Simulation summary

Task: estimate the DFT (r2SCAN) result for YbMnGe (space group Pnma).
Answer: λ at the reflectance dip 520 nm and dip reflectivity R$_{dip}$ 44 %

Task: estimate the DFT (r2SCAN) result for Hf$_{2}$RhIr (space group Cmcm).
Answer: λ at the reflectance dip 410 nm and dip reflectivity R$_{dip}$ 40 %

Q: What does DFT (r2SCAN) give for HfP (space group R3m)?
A: The λ at the reflectance dip is 420 nm and the dip reflectivity R$_{dip}$ is 41 %.

Task: estimate the DFT (r2SCAN) result for Hf$_{6}$NiBi$_{2}$ (space group P$\bar{6}$2m).
Answer: λ at the reflectance dip 400 nm and dip reflectivity R$_{dip}$ 42 %

Task: estimate the DFT (r2SCAN) result for Ti$_{3}$Co$_{2}$Ni (space group P4/mmm).
Answer: λ at the reflectance dip 670 nm and dip reflectivity R$_{dip}$ 41 %

Task: estimate the DFT (r2SCAN) result for Sc$_{3}$PdPt$_{2}$ (space group P$\bar{3}$m1).
Answer: λ at the reflectance dip 440 nm and dip reflectivity R$_{dip}$ 17 %

Task: estimate the DFT (r2SCAN) result for AgPtO$_{3}$ (space group Fd$\bar{3}$m).
Answer: λ at the reflectance dip 620 nm and dip reflectivity R$_{dip}$ 15 %

Q: What does DFT (r2SCAN) give for WFeNiIr (space group I$\bar{4}$m2)?
A: The λ at the reflectance dip is 430 nm and the dip reflectivity R$_{dip}$ is 56 %.

Q: What does DFT (r2SCAN) give for Sc$_{2}$InAl$_{2}$ (space group P4/mbm)?
A: The λ at the reflectance dip is 550 nm and the dip reflectivity R$_{dip}$ is 51 %.

Task: estimate the DFT (r2SCAN) result for CaMg$_{4}$In$_{2}$ (space group P4$_{2}$/mnm).
Answer: λ at the reflectance dip 620 nm and dip reflectivity R$_{dip}$ 67 %

Task: estimate the DFT (r2SCAN) result for MnIr3 (space group Pm-3m).
Answer: λ at the reflectance dip 560 nm and dip reflectivity R$_{dip}$ 66 %

Task: estimate the DFT (r2SCAN) result for BaPd$_{2}$PtAs$_{2}$ (space group I4/mmm).
Answer: λ at the reflectance dip 630 nm and dip reflectivity R$_{dip}$ 34 %

Q: What does DFT (r2SCAN) give for Zr3Ga2 (space group P4/mbm)?
A: The λ at the reflectance dip is 480 nm and the dip reflectivity R$_{dip}$ is 39 %.

Task: estimate the DFT (r2SCAN) result for Sr6Au5P (space group Immm).
Answer: λ at the reflectance dip 430 nm and dip reflectivity R$_{dip}$ 28 %

Q: What does DFT (r2SCAN) give for ordered ScPt$_{2}$Ga$_{0.5}$Al$_{0.5}$ (space group Amm2)?
A: The λ at the reflectance dip is 400 nm and the dip reflectivity R$_{dip}$ is 40 %.

Q: What does DFT (r2SCAN) give for Cu$_{6}$Zn$_{8}$Ga (space group R$\bar{3}$)?
A: The λ at the reflectance dip is 430 nm and the dip reflectivity R$_{dip}$ is 52 %.